GGA-PBEsol gives IrPdGeSi (space group Pm) a ⟨dNN⟩ (Ir site, 10-fold coordination) of 2.655 Å.